Computed values

r2SCAN meta-GGA run on SrCu2Zn2 intermetallic (space group C2/c, no. 15) finished: ρλ along the worst axis = 17.7 ×10⁻¹⁶ Ω m²
r2SCAN meta-GGA run on CaMg4Si3 (space group P4/mmm) finished: ρλ along the worst axis = 69.0 ×10⁻¹⁶ Ω m²